Calculations on tungsten replacing hafnium complexed with strontium replacing hafnium (W_Hf–Sr_Hf) in monoclinic HfO2 (No. 14) (energetically preferred configuration in each charge state) with r²SCAN (remark: the supercell may bias an open shell's anisotropy; not checked against measurements) yield a ∂E^f/∂ε_biax, (001) plane, tensile ε > 0, q = -1, EF = VBM of -209 meV/% and a ∂E_form/∂ε for [100] uniaxial loading with free lateral relaxation, tensile strain positive, charge -1, Fermi energy at the VBM of -103 meV/%.